Simulation summary

We ran HISS on interstitial O near the interface of SiO2 on Si0.5Ge0.5(001) strained to Si (0.8 Å into the Si0.5Ge0.5 from interface 2, bonded to 2 Si at charge 0, bonded to 2 Si at charge -2) (remark: one site in one model; a metastable level in HSE06; the defect moves or rebonds away from this site; its depth differs with its charge; the same calculation in HSE06 missed its lab check) and found that its -1/-2 trap level above the Si0.5Ge0.5 valence band edge is 0.96 eV.